Simulation summary

Si(111), with one H on each top Si atom, etch step (*Si)3SiH + HF(g) + NH3(g) → (*Si)3SiF + H2(g) + NH3(g) (HF replacing H, with NH3 as the proton's relay), 1.15 nm² cell / transition-state theory on rev-vdW-DF2//r²SCAN+rVV10 (remark: r2SCAN+rVV10 missed its lab check on barriers) / log10(k/s⁻¹) from the adsorbed state at 25 °C: -1.2 / log10(k/s⁻¹) from the adsorbed state at 250 °C: 3.9 / log10(k/s⁻¹) from the adsorbed state at 600 °C: 6.6
α-cristobalite SiO2(101) with 4.9 single silanols per nm², reaction O-SiH(NMe2)2* + H2O2 → O-Si(NMe2)2(OH)* + H2O (oxidant's insertion; following O-H* + SiH(NMe2)3 → O-SiH(NMe2)2* + HNMe2; the grafted Si is bonded to one O of the surface), 1.63 nm² cell / transition-state theory on r²SCAN+rVV10 (remark: not checked against measurements) / log10(k/s⁻¹) from the adsorbed state at 300 °C: 6.0 / log10(k/s⁻¹) from the adsorbed state at 400 °C: 7.1
hydroxylated monoclinic HfO2(-111) with 2.3×10¹⁴ cm⁻² terminal and 2.3×10¹⁴ cm⁻² bridging OH groups, reaction OH* + EtSH → SEt* + H2O (surface group's replacement), surface cell area 1.31 nm² / transition-state theory on r²SCAN+rVV10 (remark: not checked against measurements; the barrier may be largely the molecule's release from another site; the products lie above the transition state) / log10(k/s⁻¹) from the adsorbed state at 100 °C: 9.6 / log10(k/s⁻¹) from the adsorbed state at 200 °C: 10.3 / log10(k/s⁻¹) from the adsorbed state at 300 °C: 10.8 / log10(k/s⁻¹) from the adsorbed state at 400 °C: 11.2
H/Si0.5Ge0.5(100)-(2×1) at a coverage of one H on each dimer atom, etch step (*Si)Si(OH)3 + H2O(g) + H2O(g) → *SiH + H2O(g) + Si(OH)4(g) (H2O breaking the last Si-Si back bond, with a second H2O as the proton's relay; once the site has reacted with 2 H2O), site: Si, initial bonds (Å): O 1.63, O 1.64, O 1.65, Si 2.36, bond broken: 2.36 Å, cell area: 1.22 nm² / transition-state theory on r²SCAN+rVV10 (remark: this method missed its lab check on barriers; one random arrangement of the alloy) / log10(k/s⁻¹) for barrier crossing from the adsorbed state at 25 °C: -3.7 / log10(k/s⁻¹) for barrier crossing from the adsorbed state at 250 °C: 3.1 / log10(k/s⁻¹) for barrier crossing from the adsorbed state at 600 °C: 6.8
AlAs(110) clean surface, reaction Zn (adatom) + Al (top layer) → Zn (top layer) + Al (adatom) (an adatom's exchange into the top layer), surface cell area 1.36 nm² / transition-state theory on r²SCAN+rVV10 (remark: not checked against measurements) / log10 k (k in s⁻¹) at 400 °C: 1.0 / log10 k (k in s⁻¹) at 550 °C: 3.1 / log10 k (k in s⁻¹) at 700 °C: 4.6
β-Si3N4(0001) terminated with 6.0 NH2 and 6.0 NH groups per nm², reaction N-WF5* + NH3 → N-WF4(NH2)* + HF (co-reactant's ligand exchange; following N-H* + WF6 → N-WF5* + HF; the grafted W is bonded to one N of the surface; one surface proton has also moved), surface cell area 1.50 nm² / transition-state theory on HSE06-D3(BJ)//r²SCAN+rVV10 (remark: r2SCAN+rVV10 missed its lab check on barriers; the products lie above the transition state) / log10(k/s⁻¹) from the adsorbed state at 300 °C: 3.6 / log10(k/s⁻¹) from the adsorbed state at 400 °C: 4.6
clean Cu(111), reaction aniline → NHPh* + H* (dissociative adsorption), surface cell area 0.88 nm² / transition-state theory on r²SCAN+rVV10 (remark: this method missed its lab check on barriers) / log10(k/s⁻¹) from the adsorbed state at 400 °C: 5.2
amorphous InGaZnO4 with 6.9 OH per nm², reaction O-H* + O-WF5* → (O)2WF4* + HF (later ligand exchange; following O-H* + WF6 → O-WF5* + HF; the grafted W is bonded to one O and one OH of the surface), 1.16 nm² cell / transition-state theory on RPBE//r²SCAN+rVV10 (remark: r2SCAN+rVV10 missed its lab check on barriers; one patch of a glass that a learned potential made) / log10 k (k in s⁻¹) at 100 °C: 4.9 / log10 k (k in s⁻¹) at 200 °C: 6.6 / log10 k (k in s⁻¹) at 300 °C: 7.7 / log10 k (k in s⁻¹) at 400 °C: 8.5
H-precovered 4H-SiC(0001) surface with bilayer steps, bare only where the reaction needs open sites, reaction CH3* → CH2* + H* (decomposition of an adsorbed fragment; the group's H moves to a surface C atom that is two bonds from its site) at two neighbouring atoms of a step's edge (C-CH3 and bare C), surface cell area 2.62 nm² / transition-state theory on rev-vdW-DF2//r²SCAN+rVV10 (remark: r2SCAN+rVV10 missed its lab check on barriers) / log10 k (k in s⁻¹) at 1100 °C: 8.8 / log10 k (k in s⁻¹) at 1350 °C: 9.4 / log10 k (k in s⁻¹) at 1600 °C: 9.9